{"formula": "LaAgSeSO8", "sg": "P3m1", "xc": "HSE06+BSE", "remark": "doubtful", "electron–hole binding energy of the lowest direct excitonic state [eV]": 1.609, "589 nm refractive index with excitonic contributions included": 1.738}
{"formula": "GaAl4BP6", "sg": "P3m1", "xc": "HSEsol", "calculated lowest direct bandgap [eV]": 1.694, "harmonic mean of the directional hole effective masses [mₑ]": 0.365}